tetragonal NbMoN (space group P4/nmm), +2% isotropic strain within the (001) plane
functional: HSE06 hybrid DFT
lowest optical phonon at the zone centre (negative if imaginary): 136.9 cm⁻¹